First-principles data

Al$_{2}$Ag$_{3}$Au$_{8}$ [No. 65], (010) slab, 22.4 Å film by HSE06 -> N(E) within ~0.2 eV of E$_{F}$ 0.267 states/eV per atom
Pd$_{4}$HfSc$_{3}$ [No. 166], (11$\bar{2}$0) slab, 6.9 Å film by mTASK -> N(E) within ~0.2 eV of E$_{F}$ 0.529 states/eV per atom
Ag$_{5}$La$_{4}$Sr [No. 123] by HSE06 -> N(E) within ~0.2 eV of E$_{F}$ 0.650 states/eV per atom
epsilon-dititanium nitride [No. 136], (110) slab, 6.9 Å film by HSE06 -> N(E) within ~0.2 eV of E$_{F}$ 0.420 states/eV per atom
SnInHf$_{4}$ [No. 124], (101) slab, 4.3 Å film by r2SCAN -> N(E) within ~0.2 eV of E$_{F}$ 1.266 states/eV per atom
AgW [No. 67], (010) slab, 8.9 Å film by HSE06 -> N(E) within ~0.2 eV of E$_{F}$ 0.352 states/eV per atom
PtNbGe [No. 187], (11$\bar{2}$0) slab, 10.8 Å film by LDA -> N(E) within ~0.2 eV of E$_{F}$ 0.689 states/eV per atom
Ru$_{4}$TaTi$_{3}$ [No. 123], (110) slab, 10.9 Å film by BEEF-vdW -> N(E) within ~0.2 eV of E$_{F}$ 0.710 states/eV per atom
Zn$_{3}$Ca$_{2}$Ge [No. 26], (110) slab, 7.6 Å film by r2SCAN+SOC -> N(E) within ~0.2 eV of E$_{F}$ 0.559 states/eV per atom
BaScP [P4/nmm], (101) surface, 7.8 Å film by TASK -> N(E) within ~0.2 eV of E$_{F}$ 0.951 states/eV per atom
Al$_{2}$Pd [No. 225] by r2SCAN -> N(E) within ~0.2 eV of E$_{F}$ 0.365 states/eV per atom, avg. Fermi velocity v$_{F}$ 11.14 10⁵ m/s
Ti5WMn4 [P4/mmm], (110) surface, 4.2 Å film by PBEsol -> N(E) within ~0.2 eV of E$_{F}$ 1.251 states/eV per atom, spin polarisation near the Fermi level -10.46 %, maximum spin magnetic moment on a single atom 1.397 Bohr magnetons
CoAl (cobalt aluminide) [No. 198], (001) slab, 9.1 Å film by LDA -> N(E) within ~0.2 eV of E$_{F}$ 1.037 states/eV per atom, spin polarisation near the Fermi level -42.88 %, maximum spin magnetic moment on a single atom 0.693 Bohr magnetons
Au4ZnGe [Fddd], (100) surface, 9.4 Å film by HSE06 (remark: doubtful) -> N(E) within ~0.2 eV of E$_{F}$ 0.229 states/eV per atom
Cu$_{2}$AgCa$_{2}$ [No. 15], (010) slab, 5.6 Å film by PBEsol (remark: doubtful) -> N(E) within ~0.2 eV of E$_{F}$ 0.467 states/eV per atom
ZrSbSe [Immm], (100) surface, 3.8 Å film by PBEsol -> N(E) within ~0.2 eV of E$_{F}$ 0.211 states/eV per atom
LaAuAgGe2 [I-4m2], (100) surface, 4.4 Å film by r2SCAN+SOC -> N(E) within ~0.2 eV of E$_{F}$ 0.356 states/eV per atom
HgSbP [No. 156] by PBEsol+D3 -> N(E) within ~0.2 eV of E$_{F}$ 0.294 states/eV per atom, avg. Fermi velocity v$_{F}$ 9.598 10⁵ m/s
RhMoTi$_{3}$ [No. 63], (001) slab, 8.8 Å film by HSE06 -> N(E) within ~0.2 eV of E$_{F}$ 0.622 states/eV per atom
InBi (indium bismuthide) [No. 129], (100) slab, 12.2 Å film by LDA (remark: doubtful) -> N(E) within ~0.2 eV of E$_{F}$ 0.527 states/eV per atom
Zn$_{2}$Ag$_{2}$Sr [No. 129], (100) slab, 6.7 Å film by optB88-vdW -> N(E) within ~0.2 eV of E$_{F}$ 0.439 states/eV per atom
TaTiSb [No. 139], (100) slab, 8.0 Å film by r2SCAN -> N(E) within ~0.2 eV of E$_{F}$ 0.803 states/eV per atom
Zn$_{2}$AuMg [No. 119], (100) slab, 10.1 Å film by rev-vdW-DF2 -> N(E) within ~0.2 eV of E$_{F}$ 0.339 states/eV per atom
HfZrAsP [P-6m2], (11-20) surface, 7.4 Å film by HSE06 -> N(E) within ~0.2 eV of E$_{F}$ 0.439 states/eV per atom